DFT results

- a free-standing (011) film of 8 cation layers cut from polar orthorhombic (Pca21) Hf0.5Zr0.5O2, polar axis c, Hf and Zr in alternate planes, with 1 × (F⁻ added on the positive face and H⁺ added on the negative face) per 37 Å² cell: HSE06 on r²SCAN+rVV10 geometries (remark: not checked against measurements; sensitive to the arrangement of H; the k-mesh can miss a band edge) ionisation potential at the positive polar surface 9.06 eV, ionization potential (IP) of the negative polar face 6.38 eV, electron affinity E_vac − EC on the side with positive bound polarization charge 4.09 eV, electron affinity E_vac − EC on the side with negative bound polarization charge 1.42 eV, calculated energy gap (counting any surface states) 4.96 eV
- 6-cation-layer α-Ga₂O₃(10-10) slab (corundum, R-3c) in vacuum, indexed on a 5.0 × 5.0 × 13.4 Å cell, bare: r²SCAN+rVV10 (remark: the same calculation in HSE06 missed its lab check; the k-mesh can miss a band edge) IP (bulk VBM, average of both sides) 7.94 eV
- free-standing HfO₂ slab (parent phase: tetragonal P42/nmc, orientation: (001), cation layers: 6), indexed on a 3.6 × 3.6 × 5.2 Å cell, with 1 × (3 O replaced by 2 N) on each face per 25 Å² cell: HSE06 on r²SCAN+rVV10 geometries (remark: not checked against measurements; the film left that phase as it relaxed, and what it became depends on the search; the k-mesh can miss a band edge) energy from the valence band maximum to the vacuum level (average of both surfaces) 7.65 eV, mean electron affinity of the two faces 3.09 eV, calculated energy gap (counting any surface states) 4.56 eV
- a free-standing (112) film of 6 cation layers cut from anatase (I41/amd) TiO2, at -2% biaxial strain, bare: HSE06 on r²SCAN+rVV10 geometries (remark: not checked against measurements; the k-mesh can miss a band edge) energy from the valence band maximum to the vacuum level (average of both surfaces) 8.93 eV, mean electron affinity of the two faces 5.09 eV, calculated energy gap (counting any surface states) 3.84 eV
- unsupported 4-cation-layer ZrO₂ (111) slab cleaved from the monoclinic P21/c phase, bare: HSE06 on r²SCAN+rVV10 geometries (remark: not checked against measurements; the k-mesh can miss a band edge) energy from the valence band maximum to the vacuum level (average of both surfaces) 7.80 eV, mean electron affinity of the two faces 2.44 eV, calculated energy gap (counting any surface states) 5.36 eV